formula, space group, case, method, remark, substitutional energy [eV]
monoclinic GeSi2N4, Pm, "Ga dopant on a Ge site (site 1 of 2), site fraction 1/4", LDA, doubtful: it includes the strain energy of another functional's geometry, 1.23